- Tl₄HF₃, 2D form: DFT-PBE (remark: doubtful) ionisation energy 4.30 eV
- wurtzite indium antimonide(11-20) slab, 9.2 Å film: DFT-PBEsol ionisation energy 4.80 eV; vs experiment: InSb (F-43m): ionisation energy 4.8 eV (sum of gap and electron affinity)
- thallium(I) iodide (TlI) (Cmcm), 2D form, 1 layer: DFT (LDA) E_vac − E_CBM 2.91 eV; vs experiment: TlI (Cmcm): electron affinity 3 eV (p-type)
- B1 yttrium nitride(001) slab, 12.3 Å film: DFT-PBE surface energy 0.99 J m-2
- CdSr (Pm-3m): SevenNet-0 (machine-learned potential) formation energy per atom -0.35 eV/atom
- ordered Hf₀.₅Ti₀.₅O₂(010) slab (Pc), 10.0 Å film: vdW-DF-cx (remark: doubtful: it includes the strain energy of another functional's geometry) surface energy 1.74 J m-2
- rock salt silver chloride(001) slab (Fm-3m), 13.6 Å film: DFT-PBEsol surface energy 0.20 J m-2
- osbornite (titanium nitride), Nb_Ti, 1 in 16: DFT-PBE DOS within ~0.4 eV of E_F 0.418 states/eV per atom
- MoSeTe (P6₃mc), 2D form, 2 layers: PBE0 (remark: doubtful) E_vac − E_CBM 3.08 eV
- Co₂Fe₃, (0001) thin film, about 8 Å thick ({111} on the underlying cubic axes), with Pd for the outermost Co: PW91 magnetic moment 2.06 μ_B/atom
- α-gallium(III) oxide(0001) slab (R-3c), 6.7 Å film: rVV10 calculated band gap 3.06 eV; vs experiment: bulk Ga2O3 (α, corundum, R-3c): band gap 5.1 eV
- InNaSeTe (C2/m): DFT-PBEsol shortest interatomic distance 2.621 angstrom
- monoclinic InGaO3 (C2/m), (001) surface, 17.7 Å film: DFT-PBEsol E_vac − E_CBM 5.90 eV
- CrTiB (P-62m), Cl_B (next to 6 Cr and 3 Ti), 11.1% Cl: r2SCAN+rVV10 DOS within ~0.4 eV of E_F 0.444 states/eV per atom, spin polarization near E_F -15.69 %, net spin magnetization integrated over the cell 11.95 Bohr magnetons, largest atomic spin magnetic moment 1.722 Bohr magnetons
- TiWO₄(100) slab (I-4m2), 7.9 Å film: DFT-r2SCAN work function Φ 4.00 eV
- ordered Ta₀.₄Nb₀.₆N (P-6m2), neutral Vac_Nb (site 1 of 2), 40-atom cell: DFT-PBE DOS within ~0.4 eV of E_F 0.229 states/eV per atom